Simulation summary

Task: estimate the r2SCAN+rVV10 with HSE06 band edges result for trigonal CaI2(0001) on a rhombohedral InSe(0001) substrate, fit 2.
Answer: valence offset (film less substrate) -1.31 eV and conduction offset (film less substrate) 1.84 eV

Task: estimate the r2SCAN+rVV10 result for Fm-3m HfB12(110) on F-43m GaP(110) (remark: this method failed a lab check: work of separation).
Answer: work of separation 3.12 J/m²

Q: What does r2SCAN+rVV10 with HSE06 band edges give for cubic NaCl(100) on a cubic Mg3NF3(100) substrate?
A: The valence offset (film less substrate) is -1.68 eV and the conduction offset (film less substrate) is -0.479 eV.

Q: What does r2SCAN+rVV10 with HSE06 band edges give for hexagonal Ru(0001) on a trirutile ZnSb2O6(101) substrate (remark: this method failed a lab check: a barrier's change between two metals on one substrate)?
A: The electron barrier is -0.110 eV and the hole barrier is 2.92 eV.

Task: estimate the r2SCAN+rVV10 with HSE06 band edges result for rock-salt KF(100) on a wolframite InNbO4(110) substrate.
Answer: valence offset (film less substrate) -1.67 eV and conduction offset (film less substrate) 1.87 eV

Task: estimate the r2SCAN+rVV10 result for cubic KMgF3(100) grown on cubic C(100), fit 2.
Answer: shortest distance across 1.39 Å and interface dipole -0.827 eV

Q: What does r2SCAN+rVV10 with HSE06 band edges give for P63/m Si3N4(10-10) on Fm-3m BaO(100)?
A: The valence offset (film less substrate) is 0.476 eV and the conduction offset (film less substrate) is 3.04 eV.

Task: estimate the r2SCAN+rVV10 result for cubic Ar(110) grown on trigonal BaSb2O6(10-12), fit 2.
Answer: work of separation 0.101 J/m², shortest distance across 3.18 Å and interface dipole -0.0600 eV

Task: estimate the r2SCAN+rVV10 with HSE06 band edges result for cubic CdS(110) on a pyrochlore Gd2Ti2O7(110) substrate (remark: 4f levels left out).
Answer: valence offset (film less substrate) 1.07 eV and conduction offset (film less substrate) -1.31 eV

Q: What does r2SCAN+rVV10 with HSE06 band edges give for Fm-3m NaBr(110) on Aea2 Si2CN4(100)?
A: The valence offset (film less substrate) is -0.124 eV and the conduction offset (film less substrate) is -0.555 eV.

Task: estimate the r2SCAN+rVV10 result for Im-3m Fe(110) on R-3c CaCO3(10-11) (remark: this method failed a lab check: work of separation).
Answer: work of separation 0.737 J/m²

Task: estimate the r2SCAN+rVV10 with HSE06 band edges result for Pm-3m TiRe(100) on Fm-3m MgO(100), fit 2 (remark: this method failed a lab check: a barrier's change between two metals on one substrate).
Answer: electron barrier 2.40 eV and hole barrier 4.29 eV

Task: estimate the r2SCAN+rVV10 result for tetragonal LaOBr(001) grown on tetragonal Sr4P2O(001).
Answer: work of separation 0.275 J/m², shortest distance across 3.28 Å and interface dipole 0.101 eV

Q: What does r2SCAN+rVV10 give for orthorhombic Al4CO4(110) grown on chalcopyrite CuBS2(103)?
A: The work of separation is 0.729 J/m², the shortest distance across is 1.44 Å and the interface dipole is -0.245 eV.

Q: What does derived from HSE06 and from an estimate of the branch point (r2SCAN+rVV10) give for Tl3Ga5O12 in Pc, monoclinic?
A: The shifted height of the branch point above the conduction-band bottom is 1.010 eV.

Q: What does r2SCAN+rVV10 give for Lu6CuSn2 in P-62m, hexagonal?
A: The shear modulus is 36 GPa and the Young's modulus is 92 GPa.